A substitutional Zr impurity at the Nb site (Zr_Nb) in Nb2V3Rh (P6_3/mmc) (1 in every 12 substituted) was studied in GGA-PBEsol, where its D(E) averaged from about 0.4 eV below to about 0.4 eV above E_F equals 1.057 states/eV per atom.
Fe4MnSi7 (I4/mmm) (middle pair) was studied in rVV10, where its D(E) averaged from about 0.4 eV below to about 0.4 eV above E_F equals 0.434 states/eV per atom, its spin polarization near E_F equals 18.31 %, its net spin magnetisation per cell equals 7.915 μ_B and its highest spin magnetic moment among all atomic sites equals 3.074 μ_B.
Hf5Ge3 (P6_3/mcm) was studied in r²SCAN, where its D(E) averaged from about 0.4 eV below to about 0.4 eV above E_F equals 0.454 states/eV per atom.
Within HSE12s, a neutral vacancy on the As sublattice (V_As) (4-fold site) in ordered BaAg2Sb0.5As1.5 (P-4m2) (periodic cell with 30 atoms) (remark: doubtful: the average over energy may be far from the value at the Fermi level itself, and can even change the other way) is found to have a D(E) averaged from about 0.4 eV below to about 0.4 eV above E_F of 0.237 states/eV per atom.
Within rMS-RPBEl, a neutral Zn vacancy (next to 8 Ni and 4 Zn) in Ni6AuZn5 (P2/m) (24-atom cell) is found to have a D(E) averaged from about 0.4 eV below to about 0.4 eV above E_F of 0.638 states/eV per atom.
In3S4 (Fd-3m) was studied in rSCAN, where its D(E) averaged from about 0.4 eV below to about 0.4 eV above E_F equals 0.329 states/eV per atom.
MoRuRhCo (Pmm2) was studied in HSE, where its D(E) averaged from about 0.4 eV below to about 0.4 eV above E_F equals 0.499 states/eV per atom and its E_mix (ref. MoRu2Co and MoRh2Co, both Pmm2) equals 92.01 meV atom⁻¹.
Within LDA, a neutral O vacancy in HfZr2O (Pnna) (32-atom cell) is found to have a D(E) averaged from about 0.4 eV below to about 0.4 eV above E_F of 0.658 states/eV per atom.